Formula; Symmetry; Case; Theory; Remark; Result
MnW5; Cmmm; spins alternating (010) planes; DFT-PBEsol; -; "N(E) within ~0.4 eV of E_F 0.789 states/eV per atom; maximum atom-resolved spin moment 1.370 μ_B; energy referenced to the solution from a ferromagnetic initial guess 16.71 meV per Mn atom"
BaPb3; R-3m; +2.25% uniaxial strain along [0001], other dimensions held; PBEsol+D3(BJ); -; N(E) within ~0.4 eV of E_F 0.518 states/eV per atom
AlIn2Sb3; Imm2; -; DFT-r2SCAN; -; N(E) within ~0.4 eV of E_F 0.320 states/eV per atom
W3MoCu2Al10; P4/mmm; +1% biaxial strain in the (001) plane, other dimensions held; DFT-HSE06; doubtful: the average over energy may be far from the value at the Fermi level itself, and can even change the other way; N(E) within ~0.4 eV of E_F 0.076 states/eV per atom
Y3Pd2Al7; R-3m; -1% uniaxial strain along [0001]; rMS-RPBEl; -; "N(E) within ~0.4 eV of E_F 0.475 states/eV per atom; strain energy per atom 1.122 meV atom⁻¹; σ_uniaxial (tensile > 0) -1.682 GPa"
Al7P3AsSb3; Imm2; -; OFR2; -; N(E) within ~0.4 eV of E_F 0.344 states/eV per atom
HfTiAu2Cu2In2; I-4; -; DFT-PBEsol; -; N(E) within ~0.4 eV of E_F 0.713 states/eV per atom
Cr3WB4; Pc; -1.2% biaxial strain in the (001) plane; MGGAC; -; N(E) within ~0.4 eV of E_F 0.521 states/eV per atom
PbAs; C2/m; -3% uniaxial strain along [001]; r2SCAN-L; -; N(E) within ~0.4 eV of E_F 0.191 states/eV per atom
CdMnSn; P4/nmm; -; HSEsol; not the ground state; "N(E) within ~0.4 eV of E_F 0.290 states/eV per atom; maximum atom-resolved spin moment 4.359 μ_B"
ScAuSn; Pnma; -; DFT-PBEsol; -; "N(E) within ~0.4 eV of E_F 0.632 states/eV per atom; arithmetic mean of the Voigt and Reuss shear moduli 29.06 GPa; Young's modulus E in the Hill approximation 79.24 GPa; energy difference ΔE with respect to the P-62m phase 7.34 meV atom⁻¹; Poisson's ratio (Voigt–Reuss–Hill average) 0.363; speed of sound (longitudinal, polycrystalline) 3.720 km/s"
ordered Fe7Al0.5Ga0.5; Cmmm; -; DFT-r2SCAN; -; "N(E) within ~0.4 eV of E_F 0.623 states/eV per atom; degree of spin polarisation around E_F -42.23 %; maximum atom-resolved spin moment 2.847 μ_B"
LuNi2Si3; I4/mmm; on the lattice of ScNi2Si3; DFT-PBEsol; -; N(E) within ~0.4 eV of E_F 0.451 states/eV per atom
Hf3Zr6Ti3Fe2Se4; P31m; at 6 GPa; DFT-r2SCAN; -; N(E) within ~0.4 eV of E_F 0.696 states/eV per atom
Ti6AlGa2N3; C2/m; -; GAM; -; N(E) within ~0.4 eV of E_F 0.500 states/eV per atom
MnCu2Ga; P4/mmm; -; DFT-PBEsol; -; "N(E) within ~0.4 eV of E_F 0.434 states/eV per atom; maximum atom-resolved spin moment 2.805 μ_B"
BaMg6Ag4; P-6m2; -; r2SCAN+D4; -; N(E) within ~0.4 eV of E_F 0.516 states/eV per atom
Y6In3O2; I4/mmm; +2.4% biaxial strain in the (001) plane, other dimensions held; HISS; -; "N(E) within ~0.4 eV of E_F 0.348 states/eV per atom; strain energy per atom 13.06 meV atom⁻¹; ⟨σ_∥⟩ (tension positive) 3.508 GPa"
Zn2SnAs3; Cm; Imm2 order; DFT-HSE06; -; N(E) within ~0.4 eV of E_F 0.350 states/eV per atom
cubic ScB12; -; -; SCAN; -; N(E) within ~0.4 eV of E_F 0.077 states/eV per atom
SrPdIn3Ga; Cm; -1% uniaxial strain along [010]; DFT-r2SCAN; -; N(E) within ~0.4 eV of E_F 0.366 states/eV per atom
Y4CuO7; C2/m; -; r2SCAN+rVV10; -; N(E) within ~0.4 eV of E_F 0.063 states/eV per atom
Ca2V3O8; C2/m; +1.5% biaxial strain in the (001) plane; DFT-PBEsol; -; "N(E) within ~0.4 eV of E_F 0.499 states/eV per atom; degree of spin polarisation around E_F 71.80 %; maximum atom-resolved spin moment 0.829 μ_B; strain energy per atom 5.892 meV atom⁻¹; ⟨σ_∥⟩ (tension positive) 3.211 GPa"
Cr2TaMoC4; Pmm2; Pmm2 order with 22% unlike pairs; DFT-PBEsol; -; "N(E) within ~0.4 eV of E_F 0.490 states/eV per atom; E_rel (reference: Pmm2 ordering, 44% unlike pairs) -10.92 meV atom⁻¹"